Simulation summary

| Crystal | Case | Method | Remark | Result |
|---|---|---|---|---|
| bare Mo(110) | surface Mo atom (bonded to 10 Mo, and to Ga of the adsorbate; level with the adsorbate-free surface's top heavy atom; one of 3 alike) beside reacted GaMe3 (split into CH3Ga (on Mo) and 2 × CH3 (on Mo)), coverage 0.89 per nm² | PBEsol ΔSCF on r²SCAN+rVV10 geometries | its lab check passed, but had no case like this; other products may be lower | Mo 3d5/2 core-electron binding energy (CEBE) from E_F on a scale anchored to one measured line 227.58 eV; Mo 3d5/2 BE shift from the substrate signal -0.32 eV |
| pristine (-111) facet of m-HfO₂ | Mo atom (in F5Mo; bonded to 5 F, and to 2 O of the surface) of the adsorbed product of the step MoF6 → MoF5* + F*, adsorbed at an areal density of 0.76/nm² | r²SCAN ΔSCF on r²SCAN+rVV10 geometries | its lab check passed, but had no case like this; its calibration, in a metal, may not carry over; the product may have lower forms; less sure, as electrons probably drifted into a level that the hole pulls down; functionals disagree widely; less sure for a transition metal in a compound | BE(Mo 3d5/2) relative to E_vac of the surface prior to adsorption (single-line experimental calibration) 239.21 eV |